Task: estimate the r2SCAN result for the recoil ejection of I from the surface of Si(111):H (1 H per top Si) after H → I exchange at 7.8 sites/nm² (I recoil perpendicular to and away from the surface, outermost site, 1 I–Si surface bond, cell area 1.15 nm², 0 K) (remark: Bader's method divides the host's own bonds unreliably).
Answer: avg. Bader charge (bonded Si neighbors, pre-kick) 0.46 e

Q: What does rev-vdW-DF2 give for the band of the bend of OH bonded to two Zr (the highest in wavenumber of 3 such; 3 modes per cell) at the reacting site before the step O-H* + MoO2Cl2 → O-MoO2Cl* + HCl on hydroxylated monoclinic ZrO2(001), with 7.5 bridging OH per nm² (1.1 nm² cell) (remark: not checked against measurements)?
A: The IIR per cell (E ⊥ surface) is 5.4 km/mol.

Task: estimate the LC-ωPBE-D3(BJ)/SMD//B3LYP-D4 result for Ge-Si oxidation in GeH(SiH3)(OH)-SiH3 (cluster model for SiGe) by peroxyethanoic acid with added HF, aqueous (3 more explicit waters, c(etchant) = 1 mol/L, etchant preassembled, oxidation in multiple steps) (remark: this method missed its lab check; ωB97M-V's barriers for Ge and SiGe are far above those from measured etch rates).
Answer: free energy of activation ΔG_act (25 °C, max. rise from reactants or any prior minimum) 99.4 kJ/mol and base-10 logarithm of the per-bond Eyring rate in s⁻¹ at 25 °C and a pre-associated etchant concentration of 1 mol L⁻¹ -4.6

Q: What does r²SCAN on r²SCAN+rVV10 geometries give for an O atom (in C4H10GaO3; bonded to H and O; donating an H bond to O) of the adsorbed product of the step O-GaEt2* + O3 → O-GaEt(CH2CH2-OOOH)* (earlier: GaEt3 binds at O-H and loses Et as C2H6) on hydroxylated β-Ga2O3(010) (5.8 terminal OH/nm², 5.8 bridging OH/nm²) (adsorption density 0.73 nm⁻²) (remark: the product may have lower forms; less sure, as electrons probably drifted into a level that the hole pulls down)?
A: The O Bader charge (core-hole state, incl. hole charge) is -0.38 e and the Bader electrons gained by the adsorbate upon core-hole creation (overestimates the charge transfer) is 0.18.

Task: estimate the PBE0-D3(BJ)//ωB97X-D3(BJ) result for gaseous TiCl4(thf) (name: tetrachloro(tetrahydrofuran)titanium) (remark: not checked against measurements).
Answer: VIE 10.12 eV, IP_ad 9.30 eV, vertical electron affinity (VEA) 2.03 eV, adiabatic electron affinity 2.55 eV and negative-ion vertical detachment energy 2.96 eV

Q: What does HSE06 give for a tellurium-for-phosphorus substitution neighboring a missing gallium atom in cubic gallium phosphide (lowest formation energy configuration for each q) (remark: not checked against measurements)?
A: The CTL (-1/-2) referenced to the valence band edge, cell volume changed hydrostatically by -1.5% is 0.830 eV, the CTL (-1/-2) referenced to the valence band edge, cell volume changed hydrostatically by +1.5% is 0.866 eV, the Ev-referenced -1/-2 charge-state transition energy at +2% biaxial strain in the (001) plane, most favourable orientation is 0.752 eV, the defect level E(-1/-2) − Ev in the most stable orientation, uniaxially stressed along [110] to -1% strain is 0.805 eV and the defect level E(-1/-2) − Ev in the most stable orientation, uniaxially stressed along [110] to +1% strain is 0.839 eV.

Task: estimate the PBEsol result for Ruddlesden-Popper-type Sr4Hf3O10 ((001) epilayer, biaxial strain 0%, SG P21/c, ideal R-P axes, a ≤ b) (remark: not checked against measurements; the Ruddlesden-Popper cell can't hold tilts that may lower it).
Answer: a 4.079 Å, unit-cell edge length b 4.079 Å, lattice constant c 28.902 Å, V per formula unit 240.42 Å^3, mean angle subtended at a shared anion by adjacent octahedral cations 157.7 ° and maximum deviation from 90° of the angles between lattice vectors 0.3 °

Task: estimate the r2SCAN result for a tin-for-niobium substitution in trigonal diniobium nitride in P-31m (chemical potentials bounded by the elemental phases or spontaneous vacancy formation, competing compounds not considered) (remark: not checked against measurements).
Answer: defect formation energy of dissolved Sn, Nb-rich chemical potentials, bulk Sn reference 3.15 eV and defect formation energy of dissolved Sn, N-rich chemical potentials, bulk Sn reference 1.57 eV

Task: estimate the LAK with a full core hole on r²SCAN geometries result for an O atom (neighbours Ga at 1.88 Å (which has 4 O), Zn at 2.01 Å (4 O), Zn at 2.06 Å (4 O), Zn at 2.17 Å (4 O)) in a-GaZnO (Ga:Zn = 1:5) (pristine structure from quench run 1, 1 eV line broadening, absolute energy scale set by the measured peak of ZnO) (remark: not checked against measurements; a learned potential made the glass).
Answer: peak absorption cross section at the oxygen K edge (1st peak out of 2) 1.06 Mb and oxygen K-edge photoabsorption cross section at peak 2 of 2 0.94 Mb

Q: What does HSE06 on r²SCAN geometries give for an O atom (bonded to 4 Zn; 2.71 Å from the defect) at interstitial H (charge -1; as H on metal; nearest metals Zn at 1.7 Å, Ga at 1.8 Å, Zn at 3.1 Å, Zn at 3.2 Å and Ga at 3.2 Å) in amorphous Ga-Zn oxide (Ga:Zn = 1:1) (remark: such values missed their lab check; a learned potential made the glass; usually not the lowest form at this charge)?
A: The C_Q(¹⁷O) is 0.63 MHz.

Task: estimate the RPBE//r²SCAN+rVV10 result for the reaction ZrBr2* + F* + HBr(g) → ZrBr3* + HF(g) at the added Zr atom (originally bonded to 6 F) on β-phase ZrF4(100) with a single added ZrF4 unit (1.54 nm² slab cell) (remark: not checked against measurements; a state may be metastable).
Answer: reaction energy for uptake of the ligand -0.22 eV

Task: estimate the PBEsol on r²SCAN+rVV10 geometries result for ferroelectric orthorhombic (Pca2_1) Hf0.5Zr0.5O2(001) sandwiched between short-circuited Si-terminated CoSi2(001) electrodes (8 cation planes thick, ordered alloy, fluorite-type CoSi2 strained to fit the film, abrupt single-domain model, polarization counted from cubic fluorite, with 1/2 H added for each outermost cation at its top interface, polarized toward the top interface) (remark: not checked against measurements; the electrode is strained by up to 5.1%).
Answer: ΔΦBn (top interface, vs. stoichiometric interface) -0.45 eV

Q: What does HSE06 give for a gadolinium-for-germanium substitution in triclinic ordered GeSe0.75S0.25 in P-1 (ordered alloy, host site 2i (neighbors: 1 × S, 2 × Se, ⟨d⟩ = 2.53 Å))?
A: The shortest Gd–S separation, defect charge +1 is 2.79 Å and the displacement of Gd from the lattice site in charge state +1 is 0.51 Å.

Q: What does LAK on r²SCAN+rVV10 geometries give for 2H-WSe2 (space group P63/mmc) with Tc replacing 4.17% of the W atoms (6.7×10²⁰ cm⁻³) (bulk layered host, neutral dopants in periodic supercell geometry, lattice held at undoped r2SCAN+rVV10 values, site sym. mm2, w/o SOC) (remark: not checked against measurements; another form is close in energy, and other methods may prefer it; other states lie between the host-like edges)?
A: The computed bandgap shift upon doping, measured between the host-like band edges is 0.025 eV.

Q: What does optB88-vdW//rev-vdW-DF2 give for the reaction MoO2Br2* → MoOBr2* + O* on Mo(110) precovered with 10.7 CO per nm² (1.12 nm² cell) (remark: the same calculation in rev-vdW-DF2 missed its lab check on clean surfaces' barriers; the saddle has no imaginary mode on a rigid slab; any barrier to entering the layer is left out; further bonds break past the saddle)?
A: The apparent activation energy relative to the gas-phase reactant is -0.55 eV.

Q: What does PBE0-D3(BJ)/SMD//B3LYP-D4 with 12 explicit outer waters give for the binding of C6H5O7³⁻ to [Mo(H2O)6]³⁺ in water to give [Mo(C6H5O7)(H2O)3] and 3 H2O (ligand, in any protonation state: citrate) (remark: the same calculation in ωB97M-V/SMD missed its lab check; the method's mean absolute error on like measurements is 3.3 log units)?
A: The base-10 logarithm of the binding constant K at 25 °C is 21.5.

Q: What does B3LYP-D4/C-PCM give for the first transition state in the aqueous oxidation of the Al-N bond of AlCl2(H2O)-NH2 (a cluster model of AlN) by H2O2 (3 further explicit waters, etchant at 1 mol/L, multistep oxidation; at this point: Al-O forms and H transfer)?
A: The distance between the central Al and the leaving N is 1.994 Å, the imag. freq. (abs. value) is 1058 1/cm, the length of the forming Al–O bond is 2.235 Å and the attack angle relative to the bond to the leaving group is 91 °.

Task: estimate the PBE0-D3(BJ)//ωB97X-D3(BJ) result for the gas-phase protolysis WOF2I2 + HI → WOFI3 + HF (remark: the same calculation in ωB97M-V missed its lab check on activation energies).
Answer: enthalpy of the singlet transition state relative to the separated reactants at 298 K 57.9 kJ/mol

Q: What does PBEsol on r²SCAN geometries give for interstitial H (0.9 Å outside the electrode's outer plane; nearest its centre are H at 0.0 Å, Al at 1.8 Å and Ti at 2.0 Å) in a stack of amorphous HfO2 between Ti3AlC(001) electrodes (remark: atoms' shifts narrowly missed their lab check; one small model of the interface; the stack's own moments are left out)?
A: The defect-induced Ti 2p core-level binding energy shift (initial-state approximation, mean of 2 atoms at 3.7 Å from the defect centre) is -0.01 eV and the defect-induced initial-state Hf 4f CLS of a single atom at 4.0 Å from the centre of the defect is -0.02 eV.

Task: estimate the r2SCAN result for interstitial H in amorphous In-W-Zn-O with an In:W:Zn atomic ratio of 3:1:2 (average over sites) (remark: a learned potential made the glass; not checked against measurements; the RPA puts such levels lower in energy; single trapped electrons weren't searched, and may be lower in hybrids).
Answer: (+1/−1) thermodynamic transition level below the conduction band edge -0.25 eV, EC − ε(+1/-1) after any downhill hop in each charge state -0.25 eV and position of the (+1/-1) defect level below the bottom of the conduction band (hydride centres only in the -1 state) -0.51 eV

Q: What does TASK give for a W vacancy near the amorphous HfO2/monolayer WS2 interface (interface 2, 3.1 Å into the single-layer WS2, bonded to 6 S) (remark: one site in one model; includes a wider rearrangement of the stack; the carrier is trapped on other atoms nearby; not converged with the cell's size; the same calculation in HSE06 missed its lab check)?
A: The disproportionation energy U_eff for 2 D^q → D^(q+1) + D^(q−1), q = +2 is 0.59 eV.

Task: estimate the r²SCAN+rVV10 result for initially bare anatase TiO2(001), after adsorbing 10.9 HCl per nm² (1.28 nm² cell) (remark: a rebuilt layer, which a real surface needn't reach; from a provisional projection; the starting surface has a lower form).
Answer: mean H-O ICOHP for added hydrogen bonded to 1 O -8.82 eV and mean H-O bond order (ICOBI) for added H bonded to 1 O 0.70

Q: What does LAK on r²SCAN geometries give for an O atom (bonded to 2 In and 1 Ga at 1.87 to 2.13 Å) in a-InGaO (In:Ga = 1:1) (pristine, quenched model 7) (remark: such values missed their lab check; a learned potential made the glass)?
A: The C_Q(¹⁷O) is 4.04 MHz.

Q: What does r²SCAN+rVV10 give for the band of the Hf-S stretch of SH bonded to Hf (mixed with the torsion of SH bonded to Hf; one mode per cell) at the reacting site after the step O-HfI3* + H2S → O-HfI2(SH)* + HI (earlier: HfI4 binds at O-H and loses I as HI) on hydroxylated (101) face of α-cristobalite SiO2 with 4.9 OH nm⁻² present as single silanols (1.6 nm² per periodic cell) (remark: not checked against measurements; the product may have lower forms; less sure, as it couples to atoms that were held)?
A: The IIR per cell (E ⊥ surface) is 0.3 km/mol.

Task: estimate the r2SCAN result for an In atom (bonded to 6 O; 2.91 Å from the defect) at interstitial H (charge -1; as a hydroxyl; nearest metals Ga at 2.3 Å, In at 2.7 Å, In at 2.8 Å, In at 2.9 Å and In at 3.1 Å) in a-InGaO (In:Ga = 3:1) (remark: such values missed their lab check, which had only other elements; a learned potential made the glass; metals trap two of the electrons, and in HSE06 such forms are almost never as stable as charge +1; includes a lasting rearrangement of the glass).
Answer: C_Q(¹¹⁵In) 176 MHz and quadrupole asymmetry parameter η 0.18

Q: What does r²SCAN+rVV10//rev-vdW-DF2 give for H loss from CH2CHCH2* to give CH2CCH2* and H* on the Si-terminated (111) facet of NiSi2 already carrying 15.6 Ni adatoms per nm² (slab cell with a surface area of 1.15 nm²) (remark: the same calculation in rev-vdW-DF2 missed its lab check on clean surfaces' barriers)?
A: The activation energy from the adsorbed reactant is 0.99 eV, the reverse activation energy relative to the separately adsorbed products is 0.13 eV and the ΔETS relative to the clean surface (gas-phase reference for both) is -0.14 eV.

Q: What does rev-vdW-DF2 give for the band of the antisymmetric N-C stretch of CH3 bonded to N (mixed with the rock of CH3 bonded to N; the 2nd highest in wavenumber of 3 such; one mode per cell) at the reacting site after the step Ti(NMe2)4 → Ti(NMe2)3* + NMe2* on clean Ru(0001) (1.0 nm² per periodic cell) (remark: not checked against measurements; the product may have lower forms)?
A: The IIR per cell (E ⊥ surface) is 1.3 km/mol.

Task: estimate the PBEsol ΔSCF on HSE06 geometries result for a Si atom (bonded to 1 H at 1.57 Å, 2 O at 1.61 to 1.67 Å and 1 Zr at 2.83 Å; bonded to the added H; 0.2 Å into the amorphous SiO2 from the interface) at an O vacancy with added H (charge -1; 0.3 Å into the amorphous SiO2 from the interface) in a stack of orthorhombic Hf0.5Zr0.5O2(100) on amorphous SiO2 (remark: atoms' shifts narrowly missed their lab check; one small model of the interface; the alloy is an ordered stand-in; atoms move off their sites; the frozen core made Si's shifts 12% too large in test molecules).
Answer: Si 2p core-level shift (CLS) referenced to the same atom in the defect-free cell -2.05 eV, initial-state contribution to the Si 2p core-level shift relative to the same atom without the defect -1.39 eV and final-state (screening) contribution to the Si 2p binding energy shift relative to the same atom in the defect-free structure -0.66 eV

Q: What does HISS give for N on O's site in bixbyite In2O3 in Ia-3 (net spin 0 μB at charge +5 and 1 μB at charge +4) (remark: it has rearranged away from the named sites; an unsure charge correction; the same atoms are lower as another defect; the host also self-traps holes; such values missed their lab check)?
A: The vertical absorption energy for exciting a valence band electron to the defect at charge +5 is 2.13 eV.

Q: What does r²SCAN + harmonic transition-state theory give for O migration by the interstitial mechanism in RuTi in Pm-3m (under 1 bar each of H2O and H2, as if the solution stayed dilute and no compound formed) (remark: not checked against measurements)?
A: The log10 permeability in atoms/(m·s) at 100 °C is -14.4, the log10 permeability in atoms/(m·s) at 400 °C is 1.3 and the log10 permeability in atoms/(m·s) at 800 °C is 8.7.

Q: What does ωB97M-V/SMD//B3LYP-D4 with no outer waters give for [Ni(H2O2)(O2)(H2O)4]⁺ in aqueous solution (octahedral, quartet, ligand bound by 1 O and 1 OH, protonated at O and coordinated O; ligand, in any protonation state: peroxide) (remark: a ligand is largely a radical, so the oxidation state is only formal)?
A: The ε_HOMO is -9.028 eV, the lowest unoccupied molecular orbital (LUMO) energy (state may be diffuse) is -0.046 eV, the continuum solvation energy is -388.4 kJ/mol and the electric dipole moment with respect to the center of mass is 15.34 D.

Q: What does harmonic transition-state theory on r²SCAN+rVV10//rev-vdW-DF2 give for the reaction SiH2Cl2* → SiH2Cl* + Cl* on Co/Si-terminated CoSi(100) precovered with 1.9 (EtCp) per nm² (slab cell with a surface area of 1.56 nm²) (remark: the same calculation in rev-vdW-DF2 missed its lab check on clean surfaces' barriers; the barrier may be too high, as the path starts above the reactants' lowest state; the slab's lower magnetic state isn't used)?
A: The log₁₀(k_−1/s⁻¹), reverse step, per site with θ = 1 for each reacting adsorbate, T = 300 °C is 4.5 and the log10(reaction probability per collision from the gas) at 300 °C, site blocking by the layer ignored is 0.0.